Calculated properties

At the DFT-PBEsol level, ScAl<sub>2</sub>BN<sub>4</sub> (space group R3m, rhombohedral) (remark: doubtful) shows a CBM effective mass of 2.65 m_e.
According to DFT-PBEsol, CsRbMgFeH<sub>6</sub> (space group P3m1, trigonal) (remark: doubtful) has a CBM effective mass of 1.08 m_e.
At the DFT-PBEsol level, Mg<sub>2</sub>ZnS<sub>2</sub>Se (space group Cmc2<sub>1</sub>, orthorhombic) shows a CBM effective mass of 0.21 m_e.
At the DFT-r2SCAN level, Sc2S2Te (space group Immm) (+3% biaxial strain in the (001) plane) shows a CBM effective mass of 0.73 m_e.
At the LAK level, Al<sub>4</sub>Te<sub>4</sub>BrClI<sub>2</sub> (space group P1, triclinic) shows a CBM effective mass of 0.39 m_e.
At the DFT-PBEsol level, Sr<sub>4</sub>OSe<sub>3</sub> (space group P4/mmm, tetragonal) shows a CBM effective mass of 0.42 m_e.
According to DFT-r2SCAN, Rb2TeO4 (space group I4/mmm) has a CBM effective mass of 0.70 m_e.
According to r2SCAN+rVV10, α-GeSe (space group Pnma, orthorhombic) (uniaxially strained by +1.5% along [010], zero transverse strain) has a CBM effective mass of 0.26 m_e.